{"formula": "CCHC(C)CHCCHC on the (101̄1) surface of ruthenium", "xc": "rev-vdW-DF2", "d(C_ads–Ru_surf), shortest [Å]": 2.01, "longest carbon-carbon bond length in the adsorbate [Å]": 1.49}